DFT results

crystal, symmetry, case, functional, longest Ru bond length in the first coordination shell [Å], average strain perpendicular to the loading direction [%]
MoRu2, C2/m, +1% uniaxial strain along [100], r²SCAN, 2.819, -0.267